DFT results

| Compound | Symmetry | Case | Method | Remark | Result |
|---|---|---|---|---|---|
| Mg2CdZn3O6 | Pmmm | +0.8% biaxial strain in the (001) plane | PET-OMat-S (machine-learned potential) | - | average volume per atom 10.8 Å³/atom |
| Pt2PdNiSi4 | Pm | - | DFT-PBEsol | - | N(E) within ~0.2 eV of EF 0.281 states/eV per atom |
| rock-salt titanium mononitride | - | +2% biaxial strain parallel to (001) | rSCAN | without LO-TO splitting | highest phonon wavenumber at q = 0 (without LO–TO splitting) 525 1/cm |
| Hf2Ru2VN5 | I4/mmm | - | PW91 | - | calculated energy band gap 0.00 eV |